Simulation summary

r²SCAN + a Boltzmann size-effect model gives orthorhombic AgCa (#63) (single-crystalline, (010) top surface, I ∥ [100], specularity parameter p = 0 at all surfaces) (remark: not checked against measurements; its bulk resistivity comes from a calculation that missed its lab check) a thin-film resistivity at 295 K and 5 nm thickness of 26.4 μΩ·cm, a thin-film resistivity at 295 K and 10 nm thickness of 20.8 μΩ·cm and a thin-film resistivity at 295 K and 20 nm thickness of 17.8 μΩ·cm. r²SCAN on HSE06 geometries gives Cr on Si's site in α-quartz SiO2 (P3221) (charge -1, spin 3/2, about C2 symmetry) a summed spin population Σρ(Cr) of 2.71 electrons, a summed spin population Σρ(O) of 0.25 electrons and a summed spin population Σρ(Si) of 0.04 electrons. r²SCAN gives cleavage through a sheet of Li on Rh sites in the (111) plane of Rh (Fm-3m) (4.0 Li per nm² or 1 per 4 primitive cells of the plane, neutral cell, cut between atomic planes 2.19 Å apart) (remark: this method missed its lab check) a change in relaxed work of separation per Li atom (bulk-to-surface segregation energy, negative if embrittling) of -0.36 eV and a relaxed (W_sep − W_sep,pure)/W_sep,pure of -5.1 %. RPBE gives an isolated Mo adatom on Ru(0001) (remark: the same calculation in r2SCAN+rVV10 missed its lab check on metal adatoms) an adatom adsorption energy, E_ads = E(slab+atom) − E(slab) − E(atom) of -4.798 eV. HSE06 (relaxed in HSE06) + transition-state theory with r²SCAN prefactors gives H at an interstitial site in amorphous In-Ga-Zn oxide (In:Ga:Zn = 2:2:1 at. ratio) (number of atoms: 168, sample index: 8) (remark: a learned potential made the glass; the activation energy is too high, to judge by measurements) an activation energy of diffusion for the defect in the +1 charge state, 100–400 °C of 1.30 eV and a log10 D_0 (cm²/s), q = +1, 100–400 °C of -0.8. r²SCAN-D4/SMD//B3LYP-D4 predicts that Si-H scission by F⁻(aq) (SiGe model cluster: Si(GeH3)(SiH3)2-H) (associative pathway, 3 additional explicit waters, etchant concentration 1 mol/L) (remark: this method missed its lab check; the change with temperature is unreliable) has a log10 of the per-bond transition state theory rate in s⁻¹ at 80 °C in 1 M etchant of -5.7. ωB97M-V//PBE0-D3(BJ) gives the gas-phase reaction GeCl3(SH) → GeCl3 + SH (remark: not checked against measurements) a bond dissociation enthalpy at 298 K of 302.3 kJ/mol, a Gibbs energy change on reaction at 298 K and 1 bar of 258 kJ/mol, a Gibbs energy change on reaction at 500 K and 1 bar of 227 kJ/mol and a Gibbs energy change on reaction at 700 K and 1 bar of 197 kJ/mol. PBEsol on HSE06 geometries gives a native oxygen interstitial (O_i) in monoclinic IGZO (InGaZnO4) (#10) (Ga and Zn ordered in rows, charge +1, spin 1/2, about Cs symmetry, nucleus: In with 6 O at 2.16 to 2.24 Å, 4.64 Å from the atom with the most spin) (remark: the state is in doubt; the isotropic part lacks core polarization) an A_iso(¹¹⁵In) of -20.4 MHz and an axial component of the ¹¹⁵In hyperfine tensor, (A∥ − a_iso)/2 of -0.01 MHz. RPBE on rescaled r²SCAN geometries gives a nitrogen interstitial (N_i) in hexagonal zirconium (Zr) (#194) (minimum-energy position, CN = 6 (N–Zr), via dissociation of NH3 into dissolved N and free H2) (remark: the same calculation in r2SCAN missed its lab check on heats of solution) a dissolution energy neglecting zero-point vibrations of -2.52 eV and a solution energy E_sol with r²SCAN ZPE of -2.94 eV. binary-encounter-Bethe (BEB) theory on Hartree-Fock orbitals with an ωB97M-V threshold predicts that gaseous TaCl5(SMe2) (name: pentachloro(dimethyl sulfide)tantalum) (remark: not checked against measurements; Hartree-Fock's electronic state may differ from DFT's) has a maximum of the total ionization cross section σ_ion(E) for electron collisions of 27.4 Å² and an electron impact energy at maximum σ_ion of 72 eV. DD-PBE0 gives F on O's site in amorphous In-Ga-Zn oxide (In:Ga:Zn = 2:1:1) (at an O site originally bonded to Zn at 1.99 Å, Zn at 2.02 Å, In at 2.15 Å, In at 2.17 Å, Fermi level at the conduction band minimum, against ½F2 and ½O2) (remark: a learned potential made the glass; not checked against measurements; one site in one model) a formation energy of the defect in the +1 charge state of -0.42 eV. HSE06 ΔSCF gives an O atom (bonded to 2 Si at 1.64 Å with an angle of 144°; 4.1 Å from the defect's centre; 0.1 Å into the Si from the interface) at a Si dangling bond (backed by three Si) (charge 0; spin moment 1 μB; 0.6 Å into the Si from the interface) in a stack of HfSiO4 on Si(001) (remark: atoms' shifts narrowly missed their lab check; one small model of the interface; the mean of any spin-split line; includes this model's interface dipole) an O 1s core-level shift with respect to the mean binding energy in the interior of a-HfSiO4 without the defect of -0.42 eV.